Calculated properties

| compound | case | functional | remark | IR intensity per cell with the field normal to the surface [km/mol] |
|---|---|---|---|---|
| α-cristobalite SiO2(101) with a single-silanol density of 4.9 nm⁻² | band of the umbrella of CH3 bonded to C (mixed with the C-C stretch of CH2 bonded to C and Ru; 4 modes per cell) at the reacting site after the step O-H* + Ru(EtCp)(dmpd) → O-Ru(dmpd)* + EtCpH (dmpd = 2,4-dimethylpentadienyl), A_cell = 1.6 nm² | r²SCAN+rVV10 | not checked against measurements; the product may have lower forms | 1.1 |
| amorphous InGaZnO4 with 6.9 OH per nm² | band of the bend of OH bonded to Ga and In (mixed with the bend of OH bonded to two Zn; the 3rd highest in wavenumber of 3 such; one mode per cell) at the reacting site after the step O-H* + AlMe3 → O-AlMe2* + CH4, 1.2 nm² cell | GGA-PBEsol | not checked against measurements; one small patch, and a learned potential made the glass; the product may have lower forms | 0.2 |